First-principles data

When Nb2O5 (space group C2) is calculated with r²SCAN, the E_form is -2.5 eV/atom. Experiment gives Nb2O5 (phase not stated) a formation enthalpy of -462.96 kcal/mol (298 K).
When CrAlZn3N4 (space group Pmn21) is calculated with r²SCAN, the E_form is -0.5 eV/atom.
We ran r2SCAN+rVV10 on RuAu2Se3 (space group P-1) and found that its E_form is -0.2 eV/atom.
When La (space group P42/mnm) (NSP calculation) is calculated with r²SCAN, the density is 6.09 g/cm3, the cohesive energy Ec is 3.91 eV/atom and the Fermi-level density of states is 1.305 per eV per atom. When La (P63/mmc) is measured, the cohesive energy is 431 kJ/mol (heat of atomisation). When La (α, P63/mmc) is measured, the density is 6.17 g/cm³ (300 K).